| Crystal | System | Functional | Remark | Initial-state In 1s binding-energy shift (relative to its element's mean in the defect-free film) [eV] | Initial-state In 1s binding-energy shift (relative to the same atom without the defect) [eV] |
|---|---|---|---|---|---|
| a-InGaZnO (In:Ga:Zn = 3:2:1) | In atom (bonded to 5 O; 2.73 Å from the defect) at interstitial H (charge +1; as a hydroxyl; nearest metals Ga at 2.5 Å, In at 2.6 Å, In at 2.7 Å, In at 2.8 Å and In at 2.8 Å) | r2SCAN | not checked against measurements; a learned potential made the glass; without the cell's charged background, about 0.2 eV higher per unit of positive charge; with the core hole its sign may differ | 0.32 | 0.14 |
| amorphous indium-gallium oxide (3:1 In:Ga) | In atom (bonded to 5 O; 3.46 Å from the defect) at an O vacancy holding one H (charge +1; as H on metal; the missing O was bonded to 4 In; nearest metals In at 2.2 Å, In at 2.4 Å, In at 2.6 Å, In at 2.7 Å and Ga at 2.9 Å) | r2SCAN | not checked against measurements; a learned potential made the glass; without the cell's charged background, about 0.2 eV higher per unit of positive charge; with the core hole its sign may differ | -0.32 | 0.04 |
| In₂O₃ in the amorphous state | In atom (bonded to 5 O; to 6 O without the defect; 2.11 Å from the defect) at an O vacancy with one H 2.8 Å away (charge -1; as H on metal; the missing O was bonded to 4 In; the metals nearest to the vacant site are In at 1.8 Å, In at 2.1 Å, In at 2.1 Å, In at 2.6 Å and In at 3.7 Å) | r2SCAN | not checked against measurements; a learned potential made the glass; it may ionize in a larger cell; metals trap two of the electrons, and in HSE06 such forms are almost never as stable as charge +1; without the cell's charged background, about 0.2 eV higher per unit of positive charge; with the core hole its sign may differ | 0.64 | 0.35 |
| amorphous In-Zn oxide (In:Zn = 2:1) | In atom (bonded to 4 O; 3.67 Å from the defect) at an O vacancy with one H 2.5 Å away (charge -1; as H on metal; the missing O was bonded to 4 In; the metals nearest to the vacant site are In at 1.6 Å, In at 1.9 Å, In at 2.4 Å, In at 2.6 Å and Zn at 3.6 Å) | r2SCAN | not checked against measurements; a learned potential made the glass; it may ionize in a larger cell; metals trap two of the electrons, and in HSE06 such forms are almost never as stable as charge +1; without the cell's charged background, about 0.2 eV higher per unit of positive charge; with the core hole its sign may differ | 0.59 | 0.21 |
| amorphous indium-zinc oxide (5:1 In:Zn) | In atom (bonded to 6 O; 3.34 Å from the defect) at interstitial H (charge -1; as H on metal; nearest metals Zn at 1.8 Å, In at 2.0 Å, In at 3.3 Å, In at 3.3 Å and In at 3.4 Å) | r2SCAN | not checked against measurements; a learned potential made the glass; usually not the lowest form at this charge; without the cell's charged background, about 0.2 eV higher per unit of positive charge; with the core hole its sign may differ | 0.09 | 0.05 |
| amorphous In-Ga oxide (In:Ga = 2:1) | In atom (neighbours O at 2.08, 2.18, 2.19, 2.21 and 2.27 Å; H at 1.91 Å; nearest metal Ga at 3.11 Å; 1.91 Å from the defect) at an O vacancy holding two H (charge 0; as two H on metals; the missing O was bonded to 4 In; nearest metals In at 2.2 Å, In at 2.2 Å, In at 2.3 Å, In at 2.4 Å and Ga at 3.7 Å) | r2SCAN | not checked against measurements; a learned potential made the glass; with the core hole its sign may differ | 0.00 | 0.28 |